Computed values

LDA run on MgB(11-20) slab in R-3m, 4.7 Å thick layer (remark: doubtful: it includes the strain energy of another functional's geometry) finished: surface energy per unit area = 1.8 J/m²
r2SCAN run on CoPtNi2(100) slab in I-4m2, 7.2 Å thick layer finished: surface energy per unit area = 2.3 J/m²
r2SCAN run on TiCoNiCu(110) slab in P4mm, 4.2 Å thick layer (remark: doubtful: it includes the strain energy of another functional's geometry) finished: surface energy per unit area = 2.0 J/m²
HSE06 run on YMoN3(010) slab in Pmc2_1, 11.8 Å thick layer finished: surface energy per unit area = 0.9 J/m²
MACE-MPA-0 (machine-learned potential) run on Ga3P2As(100) slab in C2/m, 11.8 Å thick layer finished: surface energy per unit area = 0.5 J/m²
SevenNet-0 (machine-learned potential) run on CaNiSb2(100) slab in P4/nmm, 4.3 Å thick layer finished: surface energy per unit area = 0.4 J/m²
r2SCAN run on RuB in I41md, (110) surface, 7.0 Å film finished: surface energy per unit area = 2.8 J/m²
rev-vdW-DF2 run on CaCu2Al(11-20) slab in R3m, 8.3 Å thick layer (remark: doubtful: it includes the strain energy of another functional's geometry) finished: surface energy per unit area = 1.2 J/m²
HSE12s run on La2CoPtGe4(110) slab in Amm2, 4.6 Å thick layer (remark: doubtful: it includes the strain energy of another functional's geometry) finished: surface energy per unit area = 1.3 J/m²
PBEsol run on fergusonite gadolinium tantalate(010) slab in C2/c, 5.5 Å thick layer finished: surface energy per unit area = 1.4 J/m²
LDA run on BaNiGe(010) slab in Pnma, 4.2 Å thick layer (remark: doubtful: it includes the strain energy of another functional's geometry) finished: surface energy per unit area = 1.2 J/m²
HSEsol run on Ag3CuAl2(110) slab in P4mm, 10.7 Å thick layer (remark: doubtful: it includes the strain energy of another functional's geometry) finished: surface energy per unit area = 1.2 J/m²
LDA run on lithium oxide(001) slab in P4_2/mnm, 10.7 Å thick layer (remark: doubtful: it includes the strain energy of another functional's geometry) finished: surface energy per unit area = 1.3 J/m²
r2SCAN run on BaPdO3(10-10) slab in P6_3mc, 9.8 Å thick layer finished: surface energy per unit area = 0.6 J/m²
r²SCAN+SOC run on Y5Pd4Ga in P4/mmm, (110) surface, 9.8 Å film (remark: doubtful: it includes the strain energy of another functional's geometry) finished: surface energy per unit area = 1.1 J/m²
SevenNet-0 (machine-learned potential) run on Pb4CdS3Se2(11-20) slab in R3m, 6.2 Å thick layer (remark: doubtful: the cell's symmetry or starting geometry may have kept it from a lower structure) finished: surface energy per unit area = 0.4 J/m²
r2SCAN run on ZrRhGa in P-62m, (10-10) surface, 6.2 Å film finished: surface energy per unit area = 2.1 J/m²
HSE06 run on ZrPtSi2(001) slab in Cmcm, 7.8 Å thick layer (remark: doubtful: it includes the strain energy of another functional's geometry) finished: surface energy per unit area = 1.7 J/m²
PBEsol run on TiPd3Zn2 in P4/mmm, (101) surface, 11.0 Å film finished: surface energy per unit area = 1.9 J/m²
PBEsol run on Ni2CuSb in Fm-3m, (110) surface, 4.2 Å film finished: surface energy per unit area = 1.2 J/m²
PBEsol run on Mn2Co2SiGe(11-20) slab in P-6m2, 6.0 Å thick layer finished: surface energy per unit area = 2.2 J/m²
r2SCAN run on RbO8(100) slab in C2/m, 10.5 Å thick layer (remark: doubtful: it includes the strain energy of another functional's geometry) finished: surface energy per unit area = 0.1 J/m²
HISS run on In2PSb(110) slab in I-42d, 4.4 Å thick layer (remark: doubtful: it includes the strain energy of another functional's geometry) finished: surface energy per unit area = 0.5 J/m²
PBEsol run on Mn4Co3Ni in I4/mmm, (100) surface, 6.0 Å film finished: surface energy per unit area = 2.6 J/m²
r²SCAN+SOC run on BaCu2Sb2(100) slab in P4/nmm, 4.6 Å thick layer (remark: doubtful: it includes the strain energy of another functional's geometry) finished: surface energy per unit area = 0.6 J/m²
HSE06 run on WSi2C3 in I-4m2, (100) surface, 9.3 Å film (remark: doubtful: it includes the strain energy of another functional's geometry) finished: surface energy per unit area = 1.6 J/m²
PBEsol run on Sr2CaGa2Ge2(010) slab in Immm, 9.2 Å thick layer finished: surface energy per unit area = 0.9 J/m²
PET-OMat-S (machine-learned potential) run on WIrO4(010) slab in Cmmm, 10.0 Å thick layer finished: surface energy per unit area = 1.2 J/m²
LDA run on Sc6RuGa2 in P-62m, (10-10) surface, 13.2 Å film (remark: doubtful: it includes the strain energy of another functional's geometry) finished: surface energy per unit area = 1.5 J/m²
r2SCAN run on Mg2Zn2Al in P4/mbm, (100) surface, 9.9 Å film finished: surface energy per unit area = 1.0 J/m²
r2SCAN run on V6Mo in C2/m, (100) surface, 4.4 Å film finished: surface energy per unit area = 3.0 J/m²
PET-MAD-S 1.6 (machine-learned potential) run on AuBi in Fddd, (001) surface, 11.6 Å film finished: surface energy per unit area = 0.3 J/m²